First-principles data

Compound; Case; Method; Remark; net Bader charge of the core-ionized carbon atom, core-hole charge included [e]; Screening electrons gained by the adsorbate with the core hole (Bader count, which overstates charge transfer)
α-cristobalite SiO2(101) surface with 4.9 Si-CH3 groups per nm²; "C atom (in CO2; bonded to 2 O, and to C of the surface) of reacted CO2 (turned into C2H3O2 (with CH3 from the slab, on Si)), 0.61 nm⁻² coverage"; r2SCAN on r2SCAN+rVV10 geometries; "other products may be lower; less sure, as electrons probably drifted into a level that the hole pulls down"; 0.48; 0.68